tungsten molybdenum sulfide WMoS4, ultrathin sheet | GGA-PBE | formation energy from the elements -0.86 eV atom⁻¹
AgInNF in No. 156 | LDA (remark: doubtful: it includes the strain energy of another functional's geometry) | formation energy from the elements -0.15 eV atom⁻¹
PbZnSeTe in No. 160 | rev-vdW-DF2 (remark: doubtful: it includes the strain energy of another functional's geometry) | formation energy from the elements -0.27 eV atom⁻¹
Nb3VC2N2 in No. 156 | r²SCAN (remark: doubtful: it includes the strain energy of another functional's geometry) | formation energy from the elements -0.79 eV atom⁻¹
yttrium scandium nitride YSc2N3 in No. 12 | PBE+rVV10L (remark: doubtful: it includes the strain energy of another functional's geometry) | formation energy from the elements -1.90 eV atom⁻¹
ZrTiPdSi3 in Amm2 | GGA-PBEsol | formation energy from the elements -0.61 eV atom⁻¹
hafnium vanadium molybdenum nitride HfVMo2N4 in No. 25 | rSCAN (remark: doubtful: it includes the strain energy of another functional's geometry) | formation energy from the elements -0.95 eV atom⁻¹
praseodymium nickel gallium silicide Pr2Ni3Ga7Si2 in No. 63 | GGA-PBE | formation energy from the elements -0.41 eV atom⁻¹